DFT results

the aqueous cleavage of the Si-N bond of Si(NH2)2F-N(SiH3)2 (a cluster model of silicon nitride) by H3PO4 with H3O⁺ (3 further explicit waters, etchant at 1 mol/L, its parts already together, associative path) was studied in PBE0-D3(BJ)/SMD//B3LYP-D4 (remark: this method missed its lab check; in ωB97M-V/SMD it lies below a neighboring minimum, so is no barrier from that side), where its Gibbs free energy change at 25 °C from the separated reactants to transition state 4 (H-transfer step) equals -85.6 kJ/mol.